Compound & Method & Remark & Result \\
\hline
(W_S–V_S) pair, both in one S plane, in free-standing trigonal-prismatic (2H) monolayer WS2 & r2SCAN+rVV10 & - & most stable charge with Fermi level in mid gap 0.00 e \\
substrate-free 1L 2H-MoSe2 with one N adatom & HSE06 & - & most stable charge with Fermi level in mid gap 0.00 e; highest stable charge 1 e; lowest stable charge -1 e \\
vanadium substituting for W next to a vacancy of Se in an isolated, free-standing 2H-WSe2 monolayer & rev-vdW-DF2 & - & most stable charge with Fermi level in mid gap -1 e \\
Hf adatom defect on a suspended 1T-SnS2 monolayer & r2SCAN+rVV10 & - & most stable charge with Fermi level in mid gap 1 e \\
I_Te in free-standing monolayer 2H-MoTe2 & dielectric-dependent range-separated hybrid r2SCAN & - & most stable charge with Fermi level in mid gap 1 e; highest stable charge 1 e; lowest stable charge -1 e \\
substrate-free 1L 2H-MoS2 with one W adatom & r2SCAN+rVV10 & - & most stable charge with Fermi level in mid gap 0.00 e \\
intralayer interstitial Ni in free-standing monolayer PtSe2 (1T phase) & rev-vdW-DF2 & - & most stable charge with Fermi level in mid gap 0.00 e \\
Bi on S's site in free-standing monolayer 1T-HfS2 & rev-vdW-DF2 & a further charge may be stable & most stable charge with Fermi level in mid gap 1 e \\
Ti-for-N substitution in a suspended h-BN monolayer & HSE06 & - & most stable charge with Fermi level in mid gap 0.00 e; highest stable charge 1 e; lowest stable charge -1 e \\
S_Se in free-standing monolayer GaSe & HSE06 & - & most stable charge with Fermi level in mid gap 0.00 e; only stable charge 0.00 e \\
vacancy of As beside a vacancy of As in free-standing monolayer arsenene (buckled honeycomb) & r2SCAN+rVV10 & - & most stable charge with Fermi level in mid gap 0.00 e \\
V_In point defect in a suspended InSe monolayer & dielectric-dependent range-separated hybrid r2SCAN & - & most stable charge with Fermi level in mid gap -1 e; highest stable charge 1 e; lowest stable charge -1 e \\